Calculated properties

Compound & Symmetry & Method & Result \\
\hline
C$_{4}$H$_{14}$N$_{2}$O$_{10}$Te$_{2}$V$_{2}$ & P2$_{1}$/c & r2SCAN+SOC & valence spin splitting 0.00 meV; valence spin splitting coefficient α 0.00 eV Å; conduction spin splitting 0.00 meV; conduction spin splitting coefficient α 0.00 eV Å \\
C$_{6}$H$_{6}$CuIN$_{2}$O & P2$_{1}$/c & r2SCAN+SOC & valence spin splitting 0.00 meV; valence spin splitting coefficient α 0.00 eV Å; conduction spin splitting 0.00 meV; conduction spin splitting coefficient α 0.00 eV Å \\
C$_{11}$H$_{20}$N$_{2}$O$_{3}$ & P1 & r2SCAN+SOC & valence spin splitting 3 meV; conduction spin splitting 0.00 meV \\
K$_{3}$Bi$_{2}$As$_{3}$O$_{12}$ & C2/c & r2SCAN+SOC & valence spin splitting 0.00 meV; valence spin splitting coefficient α 0.00 eV Å; conduction spin splitting 0.00 meV; conduction spin splitting coefficient α 0.00 eV Å \\
ZnSrF$_{4}$ & P2$_{1}$/c & r2SCAN+SOC & valence spin splitting 0.00 meV; valence spin splitting coefficient α 0.00 eV Å; conduction spin splitting 0.00 meV; conduction spin splitting coefficient α 0.00 eV Å \\
In$_{6}$Ca$_{2}$RaO$_{12}$ & P-6 & r2SCAN+SOC & valence spin splitting 2 meV; conduction spin splitting 0.00 meV \\
C$_{15}$H$_{11}$ClN$_{2}$O$_{3}$ & P-1 & r2SCAN+SOC & valence spin splitting 0.00 meV; valence spin splitting coefficient α 0.00 eV Å; conduction spin splitting 0.00 meV; conduction spin splitting coefficient α 0.00 eV Å \\
C$_{14}$H$_{10}$O$_{5}$ & P-1 & r2SCAN+SOC & valence spin splitting 0.00 meV; valence spin splitting coefficient α 0.00 eV Å; conduction spin splitting 0.00 meV; conduction spin splitting coefficient α 0.00 eV Å \\
TlLaZnSe3 & Cmcm & r2SCAN+SOC & valence spin splitting 0.00 meV; valence spin splitting coefficient α 0.00 eV Å; conduction spin splitting 0.00 meV; conduction spin splitting coefficient α 0.00 eV Å \\
Ba2SiTe4 & P21/m & r2SCAN+SOC & valence spin splitting 0.00 meV; valence spin splitting coefficient α 0.00 eV Å; conduction spin splitting 0.00 meV; conduction spin splitting coefficient α 0.00 eV Å \\
SnAg$_{2}$BaTeS$_{3}$ & P1 & r2SCAN+SOC & valence spin splitting 0.00 meV; valence spin splitting coefficient α 0.09 eV Å; conduction spin splitting 6 meV; conduction spin splitting coefficient α 0.23 eV Å \\
BiLuSe$_{3}$ & R3m & r2SCAN+SOC & valence spin splitting 97 meV; valence spin splitting coefficient α 0.94 eV Å; conduction spin splitting 280 meV; conduction spin splitting coefficient α 2.5 eV Å \\